Calculated properties

monoclinic Ti7Ga3 in C2/m
functional: DFT (r2SCAN)
unscreened plasma frequency: 1.84 eV
Fermi-surface rms average of vF: 1.68 ×10⁵ m/s
ρλ: 25.9 ×10⁻¹⁶ Ω m²
lowest Drude plasma frequency: 1.27 eV
largest principal plasma frequency: 2.12 eV
electrical resistivity times electron mean free path (ρ·λ) for transport along the best axis: 19.6 ×10⁻¹⁶ Ω m²